## corundum (Al2O3), fluorine–fluorine complex (F_O–F_O), charge -1, spin 1/2, about C1 symmetry, nucleus: Al with 5 O at 1.84 to 2.06 Å, 2.61 Å from the atom with the most spin
PBEsol on HSE06 geometries results
remark: this charge is never the stable one; the isotropic part lacks core polarization
isotropic ²⁷Al hyperfine coupling a: 552 MHz
axial ²⁷Al hyperfine coupling b (A∥ = a + 2b): 19.5 MHz

## wurtzite AlN (P63mc), S on N's site next to Zr on Al's site, charge 0, spin 1, about C3v symmetry, nucleus: Al with 4 N at 1.89 to 1.92 Å, 4.38 Å from the atom with the most spin
PBEsol on HSE06 geometries results
remark: the isotropic part lacks core polarization
isotropic ²⁷Al hyperfine coupling a: -1.65 MHz
axial ²⁷Al hyperfine coupling b (A∥ = a + 2b): -0.15 MHz